DFT-PBEsol gives PtZnSi (space group P-62m) (at 3 GPa) a lattice constant a of 7.502 Å, a lattice constant c of 2.666 Å, a density of 11.06 g/cm³, a mean distance to the nearest neighbour of 2.519 Å and a mean distance from the Zn site to its 4 nearest neighbours of 2.510 Å.

DFT (LDA) gives trigonal CaMn<sub>3</sub>Te<sub>4</sub> (space group #164) (remark: not the ground state) a density of states within about 0.2 eV of the Fermi level of 0.740 states/eV per atom, a spin polarisation near the Fermi level of 8.15 % and a largest spin moment on one atom of 3.892 μB.

PET-OMat-S (machine-learned potential) predicts that cubic CsSnCl3 (space group Pm-3m) has a bulk modulus of 22 GPa.

DFT (LDA) gives AlBN2 (space group Pmma) (remark: doubtful: it includes the strain energy of another functional's geometry) a formation energy of -1.22 eV/atom.